- cubic NbWMoCr (F-43m): r2SCAN bare intraband plasma frequency ħω_p 6.53 eV, lowest plasmon energy 11.09 eV, solar energy absorption of an opaque layer 36 %, luminous transmittance of a 10 nm thick film 15 %, average imaginary part of the interband relative permittivity (800–2500 nm) 40
- triclinic Fe7Sb10O18Br8 (P-1): r2SCAN+U+rVV10 nearest-neighbour Fe–O distance 1.91 Å, nearest-neighbour Sb–O distance 1.94 Å, nearest-neighbour Fe–Br distance 2.61 Å
- monoclinic V2OF8 (P2/c): r2SCAN+rVV10 E_hull 18 meV atom⁻¹, E_coh per atom 4.71 eV/atom, crystal density 3.18 g/cm³
- cubic ScHfCu4 (F-43m): r2SCAN ε″ (interband, 3 eV) 11, ε″ (interband, 5 eV) 9.7
- monoclinic SnGe2S6 (C2/c): r2SCAN+rVV10 11 component of the elastic stiffness tensor in Voigt notation 50.1 GPa, 12 component of the elastic stiffness tensor in Voigt notation 19.4 GPa, 13 component of the elastic stiffness tensor in Voigt notation 15.3 GPa, 22 component of the elastic stiffness tensor in Voigt notation 31.6 GPa, 23 component of the elastic stiffness tensor in Voigt notation 20.8 GPa, 33 component of the elastic stiffness tensor in Voigt notation 42.2 GPa
- monoclinic Li2CeS3 (C2/c): r2SCAN cell volume per atom 20 Å3/atom
- YInBi (I4/mmm): r2SCAN+rVV10 ε″ (interband, 0.5 eV) 43, ε″ (interband, 0.75 eV) 33, ε″ (interband, 1 eV) 30, ε″ (interband, 1.25 eV) 30, ε″ (interband, 1.5 eV) 33, ε″ (interband, 2 eV) 20
- C17H15NO4S (P-1): r2SCAN+rVV10 electron effective mass m* 10.00 m_e
- monoclinic AuSbSe (Cm), 121Sb Mössbauer parameters: r2SCAN+rVV10 Sb isomer shift relative to InSb -3.34 mm/s, eQV_zz(Sb) -9.12 mm/s, Vzz(Sb) 20.8 ×10²¹ V/m², η of the EFG at Sb 0.00
- Ca3Ni3In (Cmcm): r2SCAN N_3d(EF) of Ca in states/(eV·Ca atom) 0.27, N_3d(EF) of Ni in states/(eV·Ni atom) 0.47, N_5s(EF) of In in states/(eV·In atom) 0.054, N_5p(EF) of In in states/(eV·In atom) 0.58
- tetragonal V2Rh9Ir (P4/mmm): r2SCAN number of electrons in occupied 3d states per V atom 3.7, barycentre of the filled part of the V 3d band referenced to the Fermi energy -2.42 eV, number of electrons in occupied 4d states per Rh atom 8.2, barycentre of the filled part of the Rh 4d band referenced to the Fermi energy -3.25 eV, number of electrons in occupied 5d states per Ir atom 7.8, barycentre of the filled part of the Ir 5d band referenced to the Fermi energy -3.43 eV
- Sc8Rh (I4/mmm): r2SCAN real part of the relative permittivity at 633 nm -4.1, imaginary dielectric function ε2(633 nm) 13